Simulation summary

HgS₂Se₂SiZn (P-4, tetragonal), -1.5% biaxial strain in the (110) plane by PBE0 => calculated band gap 2.75 eV